Simulation summary

## Mn-doped Σ7 (0001) twist grain boundary of hcp Ru, substituting for Ru, 2.26 solute atoms per nm²
r2SCAN results
minimum Mn-Ru distance: 2.56 Å
Bader-analysis charge state of the manganese solute (negative = electrons gained): 0.72 e
extra boundary-normal displacement of the grains compared with the clean boundary (positive = expansion): 0.00 Å
Mn solute magnetic moment: 3.44 μB